## α-cristobalite SiO2(101) with 4.9 single silanols per nm², reaction O-Hf(MeCp)2(OMe)* + H2S → O-Hf(MeCp)2(SH)* + MeOH (co-reactant's ligand exchange; following O-H* + Hf(MeCp)2Me(OMe) → O-Hf(MeCp)2(OMe)* + CH4; the grafted Hf is bonded to one O of the surface), 1.63 nm² cell
transition-state theory on ωB97M-V//r2SCAN+rVV10 results
remark: r2SCAN+rVV10 missed its lab check on barriers; a higher saddle may lie on the way
log10 of the number of barrier crossings per second per free site from the gas at 1 Torr, 100 °C: -8.5
log10 of the number of barrier crossings per second per free site from the gas at 1 Torr, 200 °C: -6.2
log10 of the number of barrier crossings per second per free site from the gas at 1 Torr, 300 °C: -4.7
log10 of the number of barrier crossings per second per free site from the gas at 1 Torr, 400 °C: -3.6
log10 k_ads→TS (k in s⁻¹) at 100 °C: -3.7
log10 k_ads→TS (k in s⁻¹) at 200 °C: -0.3

## a-InGaZnO4 (low density, 5.24 g/cc), O atom (bonded to 2 In, 1 Ga and 1 Zn at 1.83 to 2.36 Å), melt-quench model no. 3, without defects
r2SCAN with semicore states results
remark: such values missed their lab check; a learned potential made the glass
C_Q (e²qQ/h) of ¹⁷O: -2.53 MHz